DFT results

compound; space group; case; method; remark; result
single Ga-for-Mo substitution 2.4 Å deep in the Si-terminated (10-11) slab of hexagonal MoSi2; -; -; RPBE on rescaled rev-vdW-DF2 geometries; "the same calculation in rev-vdW-DF2 missed its lab check on pure metals; metastable, as a structure with a displaced host atom lies lower"; "substitution energy (Ga taken from gaseous GaH3 minus 3/2 H2, Mo returned to solid Mo) 1.93 eV; segregation energy (from the like site 4.6 Å deep, negative if this site is favored) -0.75 eV"
bare Si(100) in the p(2×2) buckled-dimer reconstruction; -; "surface Si atom (bonded to 3 Si, and to Hf of the adsorbate; 0.2 Å below the adsorbate-free surface's top heavy atom; one of 2 alike) beside the adsorbed product of the step HfCl4 → HfCl3* + Cl*, surface concentration Γ = 0.85 nm⁻²"; r2SCAN ΔSCF on r2SCAN+rVV10 geometries; "its lab check passed, but had no case like this; the product may have lower forms"; "core-level Si 2p3/2 binding energy (from the vacuum level of the adsorbate-free surface, calibrated to one measured line) 103.70 eV; core-level Si 2p3/2 binding-energy shift (relative to the substrate's own line) -0.54 eV; initial-state part of the Si 2p3/2 shift (relative to the substrate's own line) -0.56 eV; final-state (screening) part of the Si 2p3/2 shift (relative to the substrate's own line) 0.02 eV"
Ti(CH3CH(CH2)CH3)I3 adsorbed on Al-terminated γ-TiAl(110); -; -; optB88-vdW//rev-vdW-DF2; the same calculation in rev-vdW-DF2 missed its lab check; formation energy (against Ti(s), CH4(g), HI(g) and H2(g)) -3.42 eV
CH3CH2C(O)CCHCHCH* → CH3CH2C(O)CCHCHC* + H* on Co(0001); -; -; optB88-vdW//rev-vdW-DF2; not checked against measurements; reaction energy (each species adsorbed separately) -0.08 eV
CH3C(C)CH3* → CH3C(C)CH2* + H* on Rh(111); -; -; rev-vdW-DF2; this method missed its lab check; activation barrier from the adsorbed reactant 0.70 eV
phosphorus segregated at the Mo(110)∥Si-terminated 3C-SiC(111) coincidence interface; -; one solute per 0.84 nm² of interface, lattice-matched at 6:5 surface cells with a 19.5° twist, mismatch strain of 2.3% and 0.2% taken up by SiC; RPBE; "the same calculation in r2SCAN missed its lab check; an idealized interface, with no sites tried inside the SiC; includes a transfer of charge that parted faces wouldn't have"; Rice-Wang change in the work of separation per solute atom (negative if embrittling) (solute on the SiC fracture surface) -1.11 eV
an isolated pair of neutral Be and Pt atoms; -; lowest electronic state found, relative to the separate atoms; scalar-relativistic PBE0; "not checked against measurements; lacks spin-orbit coupling, which matters here"; "interaction energy (0.7 Å apart) 165.3 eV; interaction energy (0.8 Å apart) 99.26 eV; interaction energy (0.9 Å apart) 60.11 eV; interaction energy (1 Å apart) 35.61 eV; interaction energy (1.1 Å apart) 20.44 eV; interaction energy (1.2 Å apart) 11.02 eV"
a-InGaZnO4 at a low density of 5.53 g/cm³; -; "O atom (bonded to 2 In and 1 Zn; 3.60 Å from the defect) at an O vacancy holding two H (charge 0; as two H on metals; the missing O was bonded to 2 In and 1 Zn; nearest metals In at 2.0 Å, Zn at 2.1 Å, In at 2.1 Å, Zn at 3.6 Å and Zn at 3.6 Å)"; HSE06 on r2SCAN geometries; "such values missed their lab check; a learned potential made the glass"; quadrupole coupling C_Q of ¹⁷O 5.48 MHz
gas-phase reaction BH3(NH2Me) → BH3 + MeNH2; -; -; CCSD(T)//PBE0-D3(BJ); -; bond dissociation enthalpy at 298 K 138.0 kJ/mol
initially bare Ru(0001), after adsorbing 7.9 S per nm²; -; reaction H2S(g) → S(surface) + H2(g), 0.76 nm² cell; RPBE//r2SCAN+rVV10; r2SCAN+rVV10 missed its lab check; mean reaction energy (from zero up to this coverage) -1.65 eV
interstitial H defect in the near-interface region of a HfO2/SiO2/Si0.5Ge0.5(001) stack with the Si0.5Ge0.5 strained to match Si; -; 3.0 Å into the amorphous SiO2 from interface 2, the first interface of SiO2 with HfO2, bonded to 1 O at charge +1, bonded to 1 Si at charge -1; DFT (r2SCAN); "one site in one model; one charge is only metastable; a lower state of another sort isn't counted; the same calculation in HSE06 missed its lab check"; transition level above valence band of Si0.5Ge0.5 (+1/-1) -0.62 eV
Ag at an Ta site in a-Ru37Ta37N26; -; unweighted average over sites; RPBE on r2SCAN geometries; "not checked against measurements; a learned potential made the glass; only 2 sites gave a value; sites were chosen for an easy hop of the host's atom"; barrier to hop into a neighbouring Ta vacancy 0.25 eV
gaseous BCl3(OH2); -; name: aquatrichloroboron; ωB97M-V//ωB97X-D3(BJ); -; change in the cation's energy on relaxing from the neutral's geometry -0.55 eV
zinc-blende ZnS(110), with one H2S for each top Zn, a third of them split into SH and H; -; "surface S atom (bonded to H and Zn, and to Hf of the adsorbate; 0.1 Å below the adsorbate-free surface's top heavy atom) beside the adsorbed product of the step S-H* + Hf(NMe2)4 → S-Hf(NMe2)3* + HNMe2, surface concentration Γ = 0.82 nm⁻²"; PBEsol ΔSCF on r2SCAN+rVV10 geometries; "its lab check passed, but had no case like this; the surface is metastable, as it has a lower form; the product may have lower forms"; "core-level S 2p3/2 binding energy (from the vacuum level of the adsorbate-free surface, calibrated to one measured line) 167.19 eV; core-level S 2p3/2 binding-energy shift (relative to the substrate's own line) 0.72 eV"
ZrO2 (Pca2₁) doped with Ce at 6.25% of the cation sublattice; -; (001) thin film, in-plane biaxial strain -3%, one Zr30Ce2O64 quasirandom supercell, homogeneous ferroelectric switching with the path passing through the tetragonal polymorph; DFT (PBEsol); not checked against measurements; "switching barrier 31.0 meV per formula unit; energy of the reversed state relative to the start, with the dopants left in place 2.7 meV per formula unit; spontaneous polarization (half the charge switched along c) 60.5 μC/cm²"
the gas-phase reaction HF + Si(NH2)4 → NH3 + SiF(NH2)3; -; "second reactant: a molecular model of an amino group; surface modeled: silicon nitride"; r2SCAN-D4//ωB97X-D3(BJ); not checked against measurements; reaction enthalpy at 298 K -97.3 kJ/mol
gas-phase dissociative electron attachment e⁻ + Ni(NMe2) → Ni + NMe2⁻; -; -; r2SCAN-D4//ωB97X-D3(BJ); "not checked against measurements; the double hybrid and the other functionals disagree; an electronic state is unsure"; thermochemical threshold energy at 0 K 1.95 eV
monoclinic (P21/c) HfO2 with W on 6.25% of the cation sites and compensating vacancies on 3.12% of the cation sites; -; stress-free, one quasi-random Hf29W2O64 cell; DFT (PBEsol); not checked against measurements; energy relative to the polar Pca21 phase -61.7 meV per formula unit
amorphous multicomponent oxide with In, Ga and Zn cations in a mole ratio of 1:1:2; -; "O atom (neighbours Zn at 1.94 Å (which has 4 O), In at 2.16 Å (6 O), In at 2.21 Å (4 O), In at 2.22 Å (5 O); 2.89 Å from the defect) at an O vacancy holding two H (charge +1; as H2; the missing O was bonded to 2 In and 2 Zn; nearest metals In at 2.1 Å, Zn at 2.3 Å, In at 2.6 Å, Zn at 3.0 Å and Ga at 3.4 Å)"; HSE06 on r2SCAN geometries; "a learned potential made the glass; it may ionize in a larger cell; this form is never the stable one in HSE06"; "net s spin on the atom (in its PAW sphere) 0.011 electrons; net p spin on the atom (in its PAW sphere) 0.044 electrons"
gaseous Cu(acac)(OH2)⁺; -; doublet, cation of: (acetylacetonato)(aqua)copper; ωB97X-D3(BJ); a structure keeps a stray imaginary mode; "shortest Cu-O distance (center to ligand) 1.798 Å; longest Cu-O distance (center to ligand) 1.959 Å; smallest O-Cu-O angle 96 degrees; largest O-Cu-O angle 163 degrees"
HCl-adsorbed hydroxylated β-Ga2O3(010) (5.8 HCl/nm² on a surface with 5.8 terminal and 5.8 bridging OH/nm²); -; A = 1.37 nm² per surface cell; HSE06//r2SCAN+rVV10; a rebuilt layer, which a real surface needn't reach; shift of the vacuum level from the unmodified surface (against the potential deep in the slab) 0.30 eV
amorphous multicomponent oxide with In, Ga and Zn cations in a mole ratio of 3:1:2; -; O atom (bonded to 3 In and 1 Zn at 1.96 to 2.47 Å), sample 7, generated by quenching, no defect introduced; LAK on r2SCAN geometries; "such values missed their lab check; a learned potential made the glass"; quadrupole coupling C_Q of ¹⁷O 3.23 MHz
Al(C2H5)Cl on the mixed aluminum/cobalt-terminated CoAl (110) surface; -; -; rev-vdW-DF2; -; Al-Cl bond length within the adsorbate 2.29 Å
B4C; Cm; P_i; hybrid DFT (HSE06); "a lower state may be missing; the host's gap may be too narrow; this method missed its lab check"; "transition level above valence band (+3/+2) 0.65 eV; transition level below conduction band (+3/+2) 3.14 eV; transition level above valence band (0/-1) 1.93 eV; transition level below conduction band (0/-1) 1.87 eV; transition level above valence band (-1/-3) 3.48 eV; transition level below conduction band (-1/-3) 0.31 eV"
5-atom Ir cluster on TiN(111) capped by 1 ML O occupying the N sites of the following layer; -; -; r2SCAN+rVV10; "an idealized termination; this method missed its lab check; reactions weren't searched for, so a lower one may exist"; energy of a form that breaks surface bonds, relative to the lowest intact form -1.11 eV
polar orthorhombic (Pca21) ZrO2 with N on 6.25% of the anion sites and compensating vacancies on 3.12% of the O sites; -; unstrained Zr32O58N4 supercell; DFT-LDA; "not checked against measurements; the polar phase is strongly distorted; a more distorted form of the stress-free polar phase is lower"; mean optical permittivity 5.72
c-In2O3; -; Fe_In, In site with S6 symmetry, neutral charge state, 5 unpaired electrons, defect concentration 1×10²⁰ cm⁻³; HSE06 (partly with r2SCAN force constants) + T-matrix and Boltzmann transport; "the same calculation in r2SCAN missed its lab check; leaves out scattering by the defect's spin or reorientation"; "mean phonon-defect scattering rate (0.5 THz) 0.0050 ns⁻¹; mean phonon-defect scattering rate (1 THz) 0.080 ns⁻¹; mean phonon-defect scattering rate (1.5 THz) 0.42 ns⁻¹; mean phonon-defect scattering rate (2 THz) 1.4 ns⁻¹; mean phonon-defect scattering rate (3 THz) 15 ns⁻¹; mean phonon-defect scattering rate (4 THz) 20 ns⁻¹"
Si-for-Hf substitution at the (100)-plane 180° ferroelectric domain wall in o-phase (Pca2_1) HfO2; -; tetragonal mode preserved across the wall, polar layers in registry, charge state 0, defect at (0.5, 0, 0.5) in the nonpolar parent cell, one defect per 51 Å² of wall; HSE06 on r2SCAN+rVV10 geometries; "not checked against measurements; the wall slides freely from some places; the fixed cell favours places midway through a step"; binding energy to the wall (positive if they attract) 1.208 eV
charge-compensated Ba-doped tetragonal ZrO2 (P42/nmc) with Ba on 3.12% of cation sites and vacancies on 1.56% of O sites; -; coherent with the (001) plane of the polar phase at -2% biaxial strain, in its own most stable orientation, one SQS supercell (Zr31BaO63); r2SCAN+rVV10; -; "density 6.114 g/cm³; effective polar phonon frequency 206 cm-1"
SiClF3* → SiClF2* + F* on the Si-terminated NbSi2(10-12) surface; -; -; RPBE//rev-vdW-DF2; -; energy of the transition state relative to the gas-phase reactant 1.02 eV
dissociation of gas-phase MnCl2⁺ into MnCl⁺ and Cl; -; -; ωB97M-V//ωB97X-D3(BJ); not checked against measurements; dissociation energy at 0 K 1.60 eV
nitrogen incorporated in place of oxygen in an amorphous In-Ga-O network (In-to-Ga ratio of 1 to 1); -; O site originally coordinated by two Ga at 1.84 and 1.86 Å and one In at 2.08 Å; HISS; "a learned potential made the glass; not checked against measurements, and a related check on crystals missed; a single hole may be bound too weakly; one site in one model"; effective correlation energy U 0.33 eV